DFT results

α-cristobalite SiO2(101) surface with 4.9 single silanol groups per nm², band of the O-H stretch of hydrogen-bonded OH bonded to Si (one mode per cell) at the reacting site before the step O-MoCl4* + N2H4 → O-MoCl3(NHNH2)* + HCl (earlier: MoCl5 binds at O-H and loses Cl as HCl), lateral cell size 1.6 nm² by r²SCAN+rVV10 (remark: not checked against measurements) -> infrared intensity per cell for polarization perpendicular to the surface 70 km/mol